Within RPBE on r2SCAN geometries, solute Cu atoms in cubic trimolybdenum silicide in Pm-3n (Δμi ≤ 0 and vacancy E_f ≥ 0 as the only bounds on the rich limits, no limits from other compounds) (remark: the same calculation in r2SCAN missed its lab check; this route is in doubt) is found to have an equilibrium activation energy of diffusion by Mo vacancies, from its most stable site (Mo-rich) of 5.24 eV and an equilibrium activation energy of diffusion by Mo vacancies, from its most stable site (Si-rich) of 3.21 eV.
Within RPBE on r2SCAN geometries, solute Zn atoms in orthorhombic dimolybdenum carbide in Pbcn (Δμi ≤ 0 and vacancy E_f ≥ 0 as the only bounds on the rich limits, no limits from other compounds) (remark: the same calculation in r2SCAN missed its lab check) is found to have an equilibrium activation energy of diffusion by Mo vacancies, from its most stable site (Mo-rich) of 4.99 eV and an equilibrium activation energy of diffusion by Mo vacancies, from its most stable site (C-rich) of 4.71 eV.
Within RPBE on r2SCAN geometries, dissolved K in Mo3Al in Pm-3n (rich limits set by the pure elements or spontaneous vacancies, ignoring other compounds) (remark: the same calculation in r2SCAN missed its lab check) is found to have an equilibrium activation energy of diffusion by Mo vacancies, from its most stable site (Mo-rich) of 4.97 eV and an equilibrium activation energy of diffusion by Mo vacancies, from its most stable site (Al-rich) of 4.67 eV.
Solute Ir atoms in hexagonal molybdenum monocarbide in P-6m2 (Δμi ≤ 0 and vacancy E_f ≥ 0 as the only bounds on the rich limits, no limits from other compounds) was studied in optB86b-vdW on r2SCAN geometries (remark: the same calculation in r2SCAN missed its lab check), where its equilibrium activation energy of diffusion by Mo vacancies, from its most stable site (Mo-rich) equals 9.12 eV and its equilibrium activation energy of diffusion by Mo vacancies, from its most stable site (C-rich) equals 8.67 eV.
Solute Os atoms in tetragonal molybdenum disilicide in I4/mmm (Δμi ≤ 0 and vacancy E_f ≥ 0 as the only bounds on the rich limits, no limits from other compounds) was studied in PBEsol on r2SCAN geometries (remark: the same calculation in r2SCAN missed its lab check; may not be converged with the cell's size; this route is in doubt), where its equilibrium activation energy of diffusion by Mo vacancies, from its most stable site (Mo-rich) equals 9.87 eV and its equilibrium activation energy of diffusion by Mo vacancies, from its most stable site (Si-rich) equals 8.07 eV.